Computed values

When Mo(CO)6 adsorbed on a full inhibitor layer of butylphosphonic acid (bound by BuPO3H2 + OH* → PC4H10O3* + H2O; 3.4 per nm²) on a-SiO2 (4.1 OH/nm²) (1.45 nm² surface unit cell) is calculated with optB88-vdW//r2SCAN+rVV10 (remark: not checked against measurements; one patch of a glass that a learned potential made; the slab has a lower form), the ΔE_ads for the molecularly adsorbed state (negative = stable) is -1.02 eV. We ran ωB97M-V//r2SCAN+rVV10 on tetrakis(dimethylamido)hafnium adsorbed on a full inhibitor layer of (dimethylamino)trimethylsilane (bound by SiMe3(NMe2) + H* → SiC3H9* + C2H7N; 2.0 per nm²) on β-Si3N4(0001) with mixed OH/NH termination (6.0 and 6.0 groups per nm², respectively) (1.50 nm² surface unit cell) (remark: not checked against measurements; the slab has a lower form) and found that its ΔE_ads for the molecularly adsorbed state (negative = stable) is -0.61 eV.